An In atom (bonded to 4 O; 3.33 Å from the defect) at an O vacancy holding one H (charge +1; as H on metal; the missing O was bonded to 2 Ga and 1 Zn; nearest metals Ga at 1.8 Å, Zn at 2.0 Å, Ga at 2.8 Å, Zn at 3.2 Å and In at 3.3 Å) in am-InGaZnO4 was studied in LAK on r2SCAN geometries (remark: such values missed their lab check, which had only other elements; a learned potential made the glass), where its ¹¹⁵In quadrupolar coupling constant C_Q equals 201 MHz.